Simulation summary

Formula; Case; Theory; Remark; C_Q(¹⁷O) [MHz]
glassy InGaZnO₄; O atom (bonded to 2 In and 1 Zn at 1.89 to 2.19 Å), sample 6, generated by quenching, no defect introduced; LAK on r2SCAN geometries; "such values missed their lab check; a learned potential made the glass"; 5.37